CaCu3Si4O12 (Im-3) was studied in LDA (remark: doubtful: it includes the strain energy of another functional's geometry), where its formation energy equals -2.4 eV per atom.
HgZn₂SeTe₂ (Cm) was studied in optB88-vdW, where its formation energy equals -0.4 eV per atom.
Mn₂FeCo (I4/mmm) was studied in HSE06 (remark: doubtful: it includes the strain energy of another functional's geometry), where its formation energy equals 0.8 eV per atom.
A 2D sheet of KSnFBr₂ (P2₁/m) (thickness 1 layer) was studied in rVV10, where its formation energy equals -1.8 eV per atom.
Within LDA, BaAg₂Bi₂ (P2₁/m) (remark: doubtful: it includes the strain energy of another functional's geometry) is found to have a formation energy of -0.4 eV per atom.
Within PBEsol, Fe2PtAu (P4/mmm) is found to have a formation energy of 0.0 eV per atom.
In₂Al₂GaAs₄Sb (Imm2) was studied in PET-OMat-S+D3(BJ) (machine-learned potential), where its formation energy equals -0.2 eV per atom.
Within MACE-MPA-0 (machine-learned potential), BaIrSO (P2₁/m) (remark: doubtful: it relaxed to a cell whose proportions differ from the given one's by over 8%) is found to have a formation energy of -1.3 eV per atom.
Within PBEsol, V₃NiIr₂ (C2/m) is found to have a formation energy of -0.4 eV per atom.
Within PBEsol, Co2Ni (I41/amd) is found to have a formation energy of 0.0 eV per atom.
BaCdOPo (P6₃mc) was studied in r2SCAN, where its formation energy equals -1.6 eV per atom.
Within r2SCAN+SOC, Y₂RuIn₃ (P6₃/mmc) (remark: doubtful: it includes the strain energy of another functional's geometry) is found to have a formation energy of -0.5 eV per atom.
Within HSE06, LiGaSi₂O₆ (C2/c) is found to have a formation energy of -2.6 eV per atom.
Within PET-OMat-S (machine-learned potential), Nb₃CrAl₂C₂ (P3m1) is found to have a formation energy of -0.4 eV per atom.
Within r2SCAN, Ta₄Mo₃ (C2/m) is found to have a formation energy of -0.2 eV per atom.
Rb₄KF₅ (I4/mmm) was studied in SevenNet-l3i5+D3(BJ) (machine-learned potential), where its formation energy equals -2.8 eV per atom.
Hg₃Zn₂Te₅ (I-4m2) was studied in HSE06, where its formation energy equals -0.4 eV per atom.
Within rev-vdW-DF2, a 2D sheet of ZrPtSe₂Te₂ (Cm) (thickness 1 layer) is found to have a formation energy of -0.6 eV per atom.
Within BEEF-vdW, FeTi₂Si₂ (P4/mbm) (remark: doubtful: it includes the strain energy of another functional's geometry) is found to have a formation energy of -0.7 eV per atom.
Within BEEF-vdW, Au₃Ge₂ (P-1) (remark: doubtful: it includes the strain energy of another functional's geometry) is found to have a formation energy of 0.1 eV per atom.
Within PBEsol, Nb₂Mo₆C₃N₅ (P3m1) is found to have a formation energy of -0.6 eV per atom.
HfTa2C2 (Immm) was studied in vdW-DF3-opt1 (remark: doubtful: it includes the strain energy of another functional's geometry), where its formation energy equals -0.8 eV per atom.
Cr8C7P (C2) was studied in r2SCAN, where its formation energy equals 0.4 eV per atom.
Sc₆Si₂GeBr₆ (C2/m) was studied in PET-OMat-S (machine-learned potential) (remark: doubtful: it includes the strain energy of another functional's geometry), where its formation energy equals -1.4 eV per atom.